First-principles data

We ran HSE06 ΔSCF on r²SCAN+rVV10 geometries on a surface Zn atom (bonded to 3 O, and to Cl of the adsorbate; 3.3 Å below the adsorbate-free surface's top heavy atom) beside reacted GaCl3 (split into Cl2Ga (on O) and Cl (on Zn)) on OH-terminated amorphous InGaZnO4 (6.9 OH nm⁻²) (θ = 0.86 nm⁻²) (remark: its lab check passed, but had no case like this; one small patch, and a learned potential made the glass; the surface is metastable, as it has a lower form; its calibration, in a metal, may not carry over; other products may be lower) and found that its core-level Zn 2p3/2 binding energy (from the vacuum level of the adsorbate-free surface, calibrated to one measured line) is 1026.24 eV.
We ran r²SCAN ΔSCF on r²SCAN+rVV10 geometries on a surface Zn atom (bonded to 4 O; 1.2 Å below the adsorbate-free surface's top heavy atom; one of 3 alike) beside reacted SiCl4 (split into Cl3Si (on O) and Cl (on Zn)) on hydroxylated w-ZnO(0001) with a bridging OH coverage of 5.6 nm⁻² (θ = 0.92 nm⁻²) (remark: its lab check passed, but had no case like this; the slab has an unscreened polarization field; the slab's own field lowers the top's lines by roughly 0.2 eV against the substrate's; its calibration, in a metal, may not carry over; other products may be lower) and found that its core-level Zn 2p3/2 binding energy (from the vacuum level of the adsorbate-free surface, calibrated to one measured line) is 1024.63 eV.